First-principles data

GaN in the flat-layer P6_3/mmc-type hexagonal structure (planarity imposed), with Li on 12.5% and Zr on 25% of cation sites (unstressed, disorder represented by a single Ga30Zr12Li6N48 quasirandom cell) was studied in HSE06 on r²SCAN+rVV10 geometries (remark: this method missed its lab check), where its calculated energy band gap (counting any defect levels) equals 2.55 eV.
zinc blende BeO doped with 50% Zn on the cation sites (unstressed, disorder represented by a single Be24Zn24O48 quasirandom cell) was studied in DFT (LDA) (remark: the same calculation in HSE06 missed its lab check), where its calculated energy band gap (counting any defect levels) equals 2.56 eV.
La/Mo co-doped tetragonal Hf0.5Zr0.5O2 (P42/nmc) with 12.5% La and 6.25% Mo on the cation sites (unstressed, disorder represented by a single Hf13Zr13La4Mo2O64 quasirandom cell) was studied in hybrid DFT (HSE06) (remark: not checked against measurements; the tetragonal cell is distorted, and is tetragonal only on average), where its calculated energy band gap (counting any defect levels) equals 3.93 eV.
Within HSE06 on r²SCAN+rVV10 geometries, C-substituted m-phase ZrO2 (P21/c) with an anion-site C fraction of 1.56% and a compensating O-vacancy fraction of 1.56% (unstrained Zr32CO62 supercell) (remark: not checked against measurements) is found to have a calculated energy band gap (counting any defect levels) of 3.54 eV.
Within HSE06 on r²SCAN+rVV10 geometries, Ti-substituted Pca2₁ Hf0.5Zr0.5O2, 12.5% of cation sites (ε = -2% (biaxial), (111) film, Hf14Zr14Ti4O64 SQS supercell, uniform P reversal, spacer and polar layers trading places) is found to have a calculated energy band gap (at the transition state) of 4.82 eV.
Within DD-PBE0 on r²SCAN+rVV10 geometries, rock-salt MgO with 4 Zn for Mg in 16 formula units (one quasi-random cell, stress-free, space group Fmm2) (remark: not checked against measurements) is found to have a calculated energy band gap of 6.10 eV.
t-HfO2:La (P42/nmc) with 6.25% La on the cation sublattice and 1.56% charge-compensating V_O on the O sublattice (epitaxial constraint: polar phase (111), biaxial strain +3%, orientation of lowest energy for this phase, 1 SQS, Hf30La2O63) was studied in HSE06 on r²SCAN+rVV10 geometries (remark: not checked against measurements; the tetragonal cell is distorted, and is tetragonal only on average), where its calculated energy band gap (counting any defect levels) equals 5.92 eV.
phosphorus-substituted AlN in the layered hexagonal structure held planar, with 2.08% of anion sites occupied by P (unstrained Al48PN47 supercell) was studied in DFT (r2SCAN) (remark: the same calculation in HSE06 missed its lab check), where its calculated energy band gap (counting any defect levels) equals 3.71 eV.
polar Pca2₁ HfO2 containing Gd on 6.25% of cation sites together with compensating O-site vacancies on 1.56% of O sites (epitaxial constraint: polar phase (111), biaxial strain -2%, orientation of lowest energy for this phase, 1 SQS, Hf30Gd2O63) was studied in HSE06 on r²SCAN+rVV10 geometries (remark: not checked against measurements; 4f levels left out), where its calculated energy band gap (counting any defect levels) equals 4.85 eV.
Mg-Si co-doped wurtzite AlN with 8.33% Mg and 8.33% Si on the cation sites ((0001) film, -3% biaxial strain, one Al40Mg4Si4N48 SQS, lowest-barrier unconstrained switching path found, 48 f.u.) was studied in HSE06 on r²SCAN+rVV10 geometries, where its calculated energy band gap (at the transition state) equals 4.75 eV.
Within DFT (PBEsol), rs-AlN with 2.08 cation% Li and 4.17 cation% Si (unstressed, disorder represented by a single Al45Si2LiN48 quasirandom cell) (remark: the same calculation in HSE06 missed its lab check) is found to have a calculated energy band gap (counting any defect levels) of 3.90 eV.
Within HSE06 on r²SCAN+rVV10 geometries, wurtzite Al0.67Sc0.33N with P on 4.17% of the anion sites (stress-free, one quasi-random Al32Sc16P2N46 cell, lowest unconstrained path found for polarization reversal in 48 formula units) is found to have a calculated energy band gap (at the transition state) of 3.35 eV.
tetragonal (P42/nmc) Hf0.5Zr0.5O2 with Y on 6.25% of the cation sites and Cl on 3.12% of the anion sites (stress-free, one quasi-random Hf15Zr15Y2O62Cl2 cell) was studied in hybrid DFT (HSE06) (remark: not checked against measurements; the tetragonal cell is distorted, and is tetragonal only on average), where its calculated energy band gap (counting any defect levels) equals 5.43 eV.
Within HSE06 on r²SCAN+rVV10 geometries, polar Pca2₁ HfO2 containing Lu on 6.25% of cation sites together with compensating O-site vacancies on 1.56% of O sites ((001) growth plane, +2% biaxial strain, disorder represented by a single quasi-random Hf30Lu2O63 supercell) (remark: not checked against measurements) is found to have a calculated energy band gap (counting any defect levels) of 4.97 eV.
Within HSE06 on r²SCAN+rVV10 geometries, an α-In2Se3-type Al2S2Se monolayer ordered S-Al-Se-Al-S upward (optimized from a polar initial structure, lower metal tetrahedrally and upper metal octahedrally coordinated) (remark: not checked against measurements; another form is lower than the polar one) is found to have a calculated energy band gap of 2.19 eV.
Sc,Mo-codoped polar orthorhombic ZrO2 (Pca2₁) with 12.5% Sc and 6.25% Mo on the cation sites (unstressed, one Zr26Sc4Mo2O64 SQS, +P to −P along the lowest unconstrained path located, 32 f.u. switched) was studied in HSE06 on r²SCAN+rVV10 geometries, where its calculated energy band gap (at the transition state) equals 3.38 eV.
Within HSE06 on r²SCAN+rVV10 geometries, polar orthorhombic ZrO2 (space group Pca2₁) ((011) film, biaxial strain ε = -2%, uniform switching, spacer layer becoming polar and polar layer becoming spacer) is found to have a calculated energy band gap (at the transition state) of 5.75 eV.
Al0.67Sc0.33N in the flat-layer P6_3/mmc-type hexagonal structure (planarity imposed), with Ca on 8.33% and Si on 8.33% of cation sites (unstressed, disorder represented by a single Al24Sc16Si4Ca4N48 quasirandom cell) was studied in HSE06 on r²SCAN+rVV10 geometries (remark: this method missed its lab check), where its calculated energy band gap (counting any defect levels) equals 2.62 eV.
sulfur-substituted ZnO in the wurtzite structure at an anion-site concentration of 8.33% (unstrained Zn48O44S4 supercell) was studied in DFT (r2SCAN) (remark: the same calculation in HSE06 missed its lab check), where its calculated energy band gap (counting any defect levels) equals 1.34 eV.
Within HSE06 on r²SCAN+rVV10 geometries, polar Pca2₁ HfO2 containing Sc on 6.25% of cation sites together with compensating O-site vacancies on 1.56% of O sites (biaxially strained (-1%) (111) film, single Hf30Sc2O63 SQS, coherent polarization reversal, O-crossing path through Pbcm (cation planes traversed)) is found to have a calculated energy band gap (at the transition state) of 4.84 eV.
La,Cl-codoped monoclinic Hf0.5Zr0.5O2 (P21/c) with La on 6.25% of cation sites and Cl on 3.12% of anion sites (unstressed, disorder represented by a single Hf15Zr15La2O62Cl2 quasirandom cell) was studied in hybrid DFT (HSE06) (remark: not checked against measurements), where its calculated energy band gap (counting any defect levels) equals 5.29 eV.
ZB GaN containing 37.5% magnesium and 12.5% tungsten (cation basis) (unstressed, disorder represented by a single Ga24Mg18W6N48 quasirandom cell) was studied in HSE06 on r²SCAN+rVV10 geometries (remark: this method missed its lab check), where its calculated energy band gap (counting any defect levels) equals 1.68 eV.
Within HSE06 on r²SCAN+rVV10 geometries, AbC/BcA-stacked ZrSSe over PtSe2 (Se, Zr and S planes from the bottom up) (stacking listed bottom to top, anions in uppercase, layers strained to a common in-plane lattice constant) (remark: not checked against measurements) is found to have a calculated energy band gap of 1.09 eV.
Within DD-PBE0 on r²SCAN+rVV10 geometries, anatase TiO2 with 1 V for Ti and 1 N for O in 16 formula units (lowest arrangement found, stress-free, space group Pm) (remark: not checked against measurements) is found to have a calculated energy band gap of 3.12 eV.